compound; symmetry; system; functional; remark; result; measured
Mo2 S2 Se1 Te1; P3m1; -; PBE+D3(BJ); -; calculated direct gap E_g,dir 0.522 eV; -
ordered Hg0.5Zn0.5S; P63mc; pressurized to 3 GPa; PBE; -; directionally averaged hole effective mass (harmonic mean) 0.193 m₀; -
SnCdO2; P4mm; -; vdW-DF; -; directionally averaged hole effective mass (harmonic mean) 1.568 m₀; -
Mo1 Se1 Te1; R3m; -; PBE+D3(BJ); -; bulk modulus 53 GPa; -
C3 Si1 Sn4; Pmm2; pressurized to 1.5 GPa; rVV10; -; "lattice parameter along the a axis 3.010 Å; unit cell dimension b 3.525 Å; length of lattice vector c 14.34 Å; calculated density 5.880 g/cc; ⟨d_NN⟩ 2.230 Å; shortest Sn–neighbor distance in the first coordination shell 2.119 Å"; -
L12 Ni3Ge; -; constrained to the Ni3Si lattice; PBE; -; "average electron speed at the Fermi level 1.637 10⁵ m/s; maximum site-projected spin moment 0.000 μB"; -
PbIn; I-4m2; -; PBE; -; mean atomic volume 30.8 A^3/atom; -
Be2 C1 Li2 Te1; P4mm; -; PET-OMat-S (machine-learned potential); doubtful: it relaxed to a cell whose proportions differ from the given one's by over 8%; mean atomic volume 12.8 A^3/atom; -
Al4PAsSb2; Cm; -1% biaxial strain in the (100) plane; HSE06@PBE; -; calculated E_g 1.11 eV; -
InCuSnBi; P3m1; -; PET-OMat-S (machine-learned potential); -; "elastic constant C44 14.97 GPa; Poisson's ratio (Voigt–Reuss–Hill average) 0.393; isotropic aggregate V_P 2.496 km/s; transverse sound velocity v_t of the polycrystalline aggregate 1.048 km/s; Debye temperature derived from elastic moduli 119.2 K"; -
BiSc3SeTe5; -; sheet; PBEsol; -; calculated direct gap E_g,dir 0.669 eV; -
Ag6 Cl8 Mg1; Fm-3m; -; PBE; doubtful: it includes the strain energy of another functional's geometry; heat of formation -0.71 eV/atom; -
cubic K3Bi; Fm-3m; -; PBEsol; -; "lattice parameter along the a axis 8.548 Å; calculated density 3.470 g/cc; ⟨d_NN⟩ 3.701 Å"; "a = 8.805 Å (BiF3 type, high-temperature phase, above 673 K); K3Bi (hexagonal, P63/mmc): density = 2.98 g/cm³ (calculated (X-ray) density)"
ZrSe2; -; sheet, on the lattice of SnSe2; LDA+SOC; -; calculated direct gap E_g,dir 0.897 eV; -
arsenic pentafluoride; I4/m; biaxial ε_∥ = -1.6%, (001) plane; LDA; -; "strain energy 0.654 meV/atom; mean in-plane stress (negative in compression) -0.593 GPa"; -
Al1 B3 N4; Imm2; pressurized to 3 GPa; revPBE+D3; -; mean atomic volume 9.0 A^3/atom; -